Computed values

| Formula | Symmetry | Method | Remark | E_f [eV atom⁻¹] | observed |
|---|---|---|---|---|---|
| In4AlN2As3 | R3m | SevenNet-l3i5 (machine-learned potential) | - | -0.05 | - |
| β1-Cu₃Al | Fm3̄m, #225 | AM05 | doubtful: it includes the strain energy of another functional's geometry | -0.16 | Cu3Al (phase not stated): formation enthalpy = -16.8 kcal/mol (298 K) |
| V4GePN2 | P-6m2 | PBEsol | - | -0.97 | - |
| NbV₇Ru₄ intermetallic | Cm, #8 | MACE-MPA-0 (machine-learned potential) | - | -0.28 | - |
| Rh2B | Pnnm | HSE06 | - | -0.39 | - |
| CaZrGeO₅ | P1̄, #2 | LDA | - | -3.06 | - |
| Heusler TiAu₂In | - | LDA | - | -0.38 | - |
| CaAlGaSe4 | Ama2 | HSE06 | doubtful: it includes the strain energy of another functional's geometry | -1.25 | - |
| TiZrSnS2Se4 | Cm | BEEF-vdW | - | -0.95 | - |
| WPtCu intermetallic | P4/nmm, #129 | PET-OMat-S (machine-learned potential) | - | -0.15 | - |
| magnesium gallium nitride Mg₆Ga₂N | Fm3̄m, #225 | optPBE-vdW | - | -0.31 | - |
| Na₄Sn₂Se₃STe₂ | P1, #1 | HSE06 | - | -0.80 | - |
| Ti2TaGe2Si4 | C222 | HSE06 | - | -0.49 | - |
| Ag2CdSiS3Te | Cm | HSE06 | - | -0.48 | - |
| Cs2KLaI6 | Fm-3m | r2SCAN | - | -1.90 | - |
| RuPt₂AuAl₂ intermetallic | P4̄m2, #115 | LDA | doubtful: it includes the strain energy of another functional's geometry | -0.15 | - |